At the GGA-PBE level, tetragonal NbZr2O6 (I4/mmm) (+2.4% (110) biaxial strain) shows a volume of 11.4 A^3/atom.
According to MACE-MPA-0 (machine-learned potential), trigonal Mn2SbCl (P3m1) (remark: doubtful: it relaxed to a cell whose proportions differ from the given one's by over 8%) has a volume of 25.3 A^3/atom.